* Ti3CN2 in Immm: PET-OMAD-S (machine-learned potential) mean atomic volume 9.5 Å3/atom
* fluorite CdF2: r2SCAN+D3(BJ) formation energy per atom -2.50 eV per atom; vs experiment: formation enthalpy -700.4 kJ/mol (298 K, fluorine bomb calorimetry)
* Ca3VCAs2 in No. 187, Lu substitutional on vanadium (Lu_V), sublattice concentration 1/4: DFT-PBE mean density of states in a window of roughly ±0.4 eV centred on E_F 0.592 states/eV per atom, spin polarization near E_F 20.88 %, M_tot per cell 6.274 μ_B, maximum local spin moment 2.256 μ_B
* RbSbF6(11-20) surface in No. 148, 15.5 Å slab: r2SCAN+D3(BJ)-ATM calculated energy gap 6.24 eV
* α-MnTe, neutral N interstitial defect (N_i), 36-atom supercell, Mn-rich conditions: PET-OMat-S (machine-learned potential) (remark: doubtful: it relaxed to a cell whose proportions differ from the given one's by over 8%) ΔE_f 1.84 eV
* wurtzite MgO(11-20) surface, 9.9 Å slab: HSE06@PBE ionization potential (IP) 7.00 eV; vs experiment: MgO (Fm-3m): ionisation energy 6.7 eV (MIES)
* α-cristobalite SiO2(001) surface, 7.1 Å slab: TPSS electron affinity χ 4.12 eV; vs experiment: SiO2 (amorphous): electron affinity 0.9 eV (300 K, approximate)
* B20 NiSi(001) surface, 9.0 Å slab: DFT-PBEsol mean density of states in a window of roughly ±0.2 eV centred on E_F 0.360 states/eV per atom